DFT results

Calculations on La2Sc2BiSb (I4mm) with r2SCAN yield a near-Fermi-level density of states (DOS, window half-width ≈ 0.2 eV) of 1.289 states/eV per atom. With HISS, we obtain for a BaIn3Bi(100) slab (I4mm) (4.9 Å film) (remark: doubtful: the cells may differ in a second way, such as a distortion that only some of them made, so their differences needn't come from the stated change) a near-Fermi-level density of states (DOS, window half-width ≈ 0.2 eV) of 0.303 states/eV per atom.